Computed values

[r2SCAN+rVV10] rhombohedral Mg3SiPo (R-3m): bulk modulus = 31 GPa
[r2SCAN+rVV10] monoclinic silver chromium thiophosphate (P2/c): formation energy from the elements = -0.50 eV/atom
[HSE] monoclinic LaBi6RuO32N8 (Cm): calculated direct gap Eg^dir = 2.53 eV
[r2SCAN+rVV10] orthorhombic In4ZnCdLi4Se4S6 (Pmc21): mean atomic volume = 23.7 Å³/atom
[an optimally tuned hybrid (PBE-based)] monoclinic InCaSrNaO4 (P2/c): tuned short-range Fock exchange fraction α = 24.5 %, spread Ω of the Wannier function used in the optimal tuning = 3.48 Å²
[r2SCAN+rVV10] orthorhombic Ba5KSiAsO2 (Pmc21): density ρ = 4.84 g cm⁻³, signed distance to the hull of all other phases (positive above) = 43 meV per atom, cohesive energy per atom = 4.15 eV/atom
[r²SCAN] monoclinic GaZn2Sr2LiN4 (P21/m): net spin moment = 0.00 Bohr magnetons per atom
[r2SCAN+rVV10] tetragonal BiLa2O2 (I4/mmm): density ρ = 7.39 g cm⁻³, signed distance to the hull of all other phases (positive above) = -87 meV per atom, cohesive energy per atom = 6.30 eV/atom, density of states at the Fermi level = 0.15 per eV per atom